First-principles data

formula	theory	Mo-H distance in the transition state (breaking bond) [Å]	magnitude of the transition state's imaginary frequency (rigid slab) [cm-1]	net Bader charge on the adsorbate in the transition state [e]	zero-point correction to the forward barrier [eV]
reaction MoH(Cp)* → Mo(Cp)* + H* on Mo/Si-terminated tetragonal MoSi2(110)	rev-vdW-DF2	2.71	304	-0.10	-0.05